Simulation summary

| Formula | Symmetry | Functional | Remark | Result |
|---|---|---|---|---|
| MgV6O15 | Cm | r²SCAN+U | - | magnetisation μ0M 0.090 T; spin polarisation P(EF) 100 % |
| HfFe6Ge4Si2 | P6/mmm | DFT-r2SCAN | - | logarithmic volume derivative of the magnetic moment 0.92; B 152 GPa |
| Ra3Sc2O5F2 | I4/mmm | DFT-r2SCAN | - | effective mass of conduction electrons within the a–b plane 0.46 m_0; electron effective mass along c 0.56 m_0 |
| AgErSi | No. 189 | DFT-r2SCAN | - | average atomic basin volume of erbium from Bader analysis 16.0 Å^3; average atomic basin volume of silver from Bader analysis 20.2 Å^3; average atomic basin volume of silicon from Bader analysis 22.0 Å^3 |
| Ti4ZnGa5 | P4/m | DFT-r2SCAN | - | mean imaginary part of the interband dielectric function from 800 to 2500 nm 32 |
| C14H11N2O11Tb | No. 2 | r²SCAN+rVV10 | - | average atomic basin volume of nitrogen from Bader analysis 12.4 Å^3; average atomic basin volume of hydrogen from Bader analysis 3.2 Å^3; average atomic basin volume of terbium from Bader analysis 13.2 Å^3; average atomic basin volume of carbon from Bader analysis 8.4 Å^3; average atomic basin volume of oxygen from Bader analysis 16.0 Å^3 |
| Au2Mg5Ge | No. 55 | DFT-r2SCAN | - | width of the hyperbolic region 0.00 eV; mean imaginary part of the interband dielectric function from 800 to 2500 nm 52 |
| Zr4YN4 | No. 87 | DFT-r2SCAN | metallic, and in good metals electrons carry most of the heat | electronic thermal conductivity from the Wiedemann–Franz law at 300 K 23 W/(m K); bulk/shear modulus ratio 1.57; longitudinal speed of sound 7.40 km s⁻¹; vt 4.34 km s⁻¹; mean acoustic wave velocity 4.81 km s⁻¹; TD 594 K; theoretical minimum κL 1.5 W/(m K) |
| AuCu2NaCl8 | No. 10 | r²SCAN+rVV10 | - | me* 15.00 m_0 |
| Y2Cs2Te3Se | No. 156 | r²SCAN+rVV10 | - | hull distance 11 meV per atom; atomisation energy per atom 4.31 eV per atom; theoretical density 5.09 g/cm^3; formation enthalpy with spin-orbit coupling -1.750 eV per atom |
| KRb3Cs4Br8 | No. 166 | r²SCAN+rVV10 | - | in-plane (ab) hole effective mass 3.5 m_0; effective mass of holes in the c direction 3.7 m_0 |
| Al2AgMgSr | No. 44 | DFT-r2SCAN | - | (ρλ)_max (worst transport axis) 15.2 ×10⁻¹⁶ Ω m² |
| CsRbB2H8 | No. 164 | r²SCAN shifted to the HSE06 gap | - | static refractive index n(0) 1.54; clamped-ion dielectric permittivity ε(∞) 2.37; index of refraction n for 589 nm light 1.56; birefringence Δn at long wavelengths 0.000; double refraction for 589 nm light 0.000; Abbe no. 50 |
| Co5Si3 | No. 193 | DFT-r2SCAN | - | DOS at the Fermi level 0.59 per eV per atom |
| Sc2CuIn | P4/mmm | DFT-r2SCAN | - | imaginary part of the interband dielectric function at 0.5 eV 20; imaginary part of the interband dielectric function at 0.75 eV 11; imaginary part of the interband dielectric function at 1 eV 16; imaginary part of the interband dielectric function at 1.25 eV 18; imaginary part of the interband dielectric function at 1.5 eV 21; imaginary part of the interband dielectric function at 2 eV 17 |
| Cu2Sr3O4F2 | No. 139 | DFT-r2SCAN | - | V/N 14 Å3/atom |
| Bi5Rh2Mg4 | No. 10 | DFT-r2SCAN | - | calculated band-gap energy 0.0 eV |
| L10 NiFe | No. 123 | DFT-r2SCAN | - | B0 196 GPa |
| ThInCsCl6 | No. 163 | r²SCAN+rVV10 | - | V/N 38 Å3/atom |
| Nb3GeC2 | P63/mmc | DFT-r2SCAN | - | ΔHf -0.6 eV per atom |
| C4H7N3O5S | Cc | r²SCAN+rVV10 | - | ΔHf -0.7 eV per atom |
| In2RuNiLa6 | No. 148 | DFT-r2SCAN | - | wavelength of the reflectance dip 420 nm; dip reflectance 46 % |
| Ga2Ni8Si | No. 12 | DFT-r2SCAN | - | single-crystal elastic constant C46 -2.2 GPa |
| AgCuLaCa | No. 216 | DFT-r2SCAN | - | Ag 4d electron count per atom (filled states) 9.8; EF-referenced center of mass of the occupied Ag 4d partial DOS -5.21 eV |